[BEEF-vdW] germanium (Ge): elastic constant C33 = 98.5 GPa, elastic constant C44 = 53.7 GPa, elastic constant C66 = 53.7 GPa [observed: C44 67.1 GPa (diamond structure)]
[B3LYP] Be3Al2Si6O18 beryl: elastic constant C33 = 284 GPa, elastic constant C44 = 65.6 GPa, elastic constant C66 = 89.8 GPa [observed: C33 265 GPa (beryl, single crystal, 298 K, sea-green natural crystal), C44 65.3 GPa (beryl, single crystal, 298 K), C66 97.25 GPa (beryl)]